[DFT (PBEsol)] TiN (Fm-3m), B step (close-packed, with a triangular microfacet) on the Ti-ended (111) surface, unreconstructed, one layer high, from the vicinal (553) surface with terraces 11.2 Å wide, second lowest-energy edge termination in PBEsol at midway chemical potentials, whose least coordinated atom is Ti with 2 neighbours, with 0.33 fewer N atoms per period than the crystal and its terraces would have: relaxation-induced lowering of the step energy E_step per repeat unit along the edge = 172 meV, additional missing neighbours per period along the step compared with the terraces (within 2.53 Å) = 2, period along the step edge = 2.98 Å, ledge height = 2.43 Å